DFT results

We ran r2SCAN on HSE06 geometries on the Ir interstitial (Ir_i) in β-Si3N4 (charge 0, spin 1/2, about C1 symmetry, nucleus: N with 3 Si at 1.73 to 1.74 Å, 3.18 Å from the atom with the most spin) (remark: in a test radical the isotropic part was over 25% off the all-electron value) and found that its isotropic hyperfine parameter A_iso of ¹⁴N is 2.30 MHz and its ¹⁴N anisotropic hyperfine constant b (A∥ = a + 2b) is 0.69 MHz.
We ran RPBE + harmonic transition-state theory on rescaled r2SCAN geometries and vibrations on F migration by the interstitial mechanism in Mo2C (Pbcn) (in the fastest direction, along [001], under 1 bar each of HF and H2, as if the solution stayed dilute and no compound formed) (remark: not checked against measurements) and found that its log₁₀[Φ/(atoms m⁻¹ s⁻¹)] at 100 °C is -37.6, its log₁₀[Φ/(atoms m⁻¹ s⁻¹)] at 400 °C is -13.2 and its log₁₀[Φ/(atoms m⁻¹ s⁻¹)] at 800 °C is -1.7.
We ran r2SCAN on wurtzite CdS, space group P6₃mc (No. 186), doped with Br at 1.39% of the S sites (2.8×10^20 cm^-3) (periodic array of neutral dopants, at the undoped r2SCAN+rVV10 lattice, no spin-orbit coupling) (remark: the same calculation in HSE06 missed its lab check) and found that its m_opt,∥c (undoped host, RBA, matched electron concentration) is 0.287 m_e and its conductivity effective mass perpendicular to c (pristine host, rigid-band model, same electron density) is 0.314 m_e.
We ran HSE06 on a Ba dopant on a B site (Ba_B) in c-BAs (remark: not converged with the cell's size; not checked against measurements) and found that its (+1/0) charge transition level above the VBM is 0.42 eV and its donor ionization energy (+1/0) is 1.41 eV.
When C on O's site next to La on Zr's site in HfZrO4 (Pc) (an ordered alloy, in its lowest form at each charge) is calculated with DD-r2SCAN (remark: its two charges lie on unlike sites or axes; not checked against measurements), the acceptor ionization energy (0/−1) is 3.76 eV, the pressure coefficient of the energy separation from the VBM up to the (0/-1) level is 6 meV/GPa and the pressure coefficient of the depth of the (0/-1) charge transition level below the conduction band edge is 8 meV/GPa.
When brittle cleavage parallel to the (01-12) crystallographic plane of Ni2Al3 (P-3m1) (D513 structure, cut between atomic planes 1.83 Å apart, with Ni and Al outermost on both sides) is calculated with r2SCAN (remark: the indices depend on the axes' setting, which may be turned 180° about c from the usual one), the rigid-body separation energy E_sep at a crack opening of 1.4 Å is 3.058 J/m2, the rigid-body separation energy E_sep at a crack opening of 1.9 Å is 3.680 J/m2, the rigid-body separation energy E_sep at a crack opening of 2.6 Å is 4.035 J/m2, the rigid-body separation energy E_sep at a crack opening of 3.6 Å is 4.184 J/m2 and the unrelaxed W_sep at large separation is 4.217 J/m2.
We ran RPBE//r2SCAN+rVV10 on the reaction Si(OEt)4 → Si(OEt)3* + OEt* (dissociative adsorption) on bare TiN(100) (1.16 nm² cell) (remark: not checked against measurements) and found that its adsorption energy of the reactant before it reacts (negative values mean binding) is 0.52 eV and its overall reaction energy, from the separated reactants to the product is 0.63 eV.
When a single Co adatom at a close-packed step of Pt(100) is calculated with PBEsol, the adatom energy at the step bottom relative to the terrace is -0.189 eV.